Calculated properties

r2SCAN meta-GGA gives phosphorus replacing oxygen in baddeleyite-type HfO2 (O site, CN = 3 (Hf), d_avg = 2.08 Å, M = 1 μB (q = +2), 0 μB (q = +1), metastable at q = +1) (remark: it has rearranged away from the named sites; one charge is never the lowest (negative U); such barriers missed their lab check, and real ones can be far lower) a classical barrier for electron capture at charge state +2 (configuration-coordinate diagram) of 0.87 eV and an electron capture barrier from Marcus theory (initial charge state +2) of 0.81 eV.